[r²SCAN] Br at the Σ9 (114)[1-10] symmetric tilt grain boundary in bcc Mo, one solute atom per 0.84 nm² (remark: not checked against measurements): free-surface segregation energy, ΔE_seg^FS, relative to substitutional solute in bulk Mo, for the lowest-energy site on either fracture surface (negative = segregation favored) = -6.69 eV